{"formula": "a-InGaZnO4 obtained at a quenching rate of 3 K ps⁻¹", "case": "Zn atom (bonded to 4 O; 3.81 Å from the defect) at an O vacancy (charge 0; the missing O was bonded to 1 In, 1 Ga and 2 Zn; nearest metals Zn at 1.4 Å, Zn at 1.7 Å, In at 2.3 Å, Ga at 2.7 Å and Ga at 3.1 Å)", "xc": "HSE06 on r2SCAN geometries", "remark": "such values missed their lab check; a learned potential made the glass; includes a lasting rearrangement of the glass", "electric quadrupole interaction constant C_Q(⁶⁷Zn) [MHz]": 25.3}